Compound & System & Theory & Remark & Ionization potential [eV] \\
\hline
Bi2Te3 (bismuth telluride) & freestanding sheet, 180°-twisted bilayer with Te directly above non-interfacial Te & PBE+D3(BJ) & doubtful & 4.9 \\
Pt1 S1 Se1 & freestanding sheet, bilayer, 180° twist, Se on top of Se & LDA & doubtful & 6.0 \\